At the r²SCAN level, Mo-site Ta in amorphous MoN (mean over sites) (remark: not checked against measurements; a learned potential made the glass; only 2 sites gave a value; sites were chosen for an easy hop of the host's atom) shows an E_bind to an adjacent Mo vacancy (> 0 for attraction) of 0.34 eV and an E_a(vacancy hop) − E_a(Mo self-hop), from barrier difference minus vacancy binding of -0.64 eV.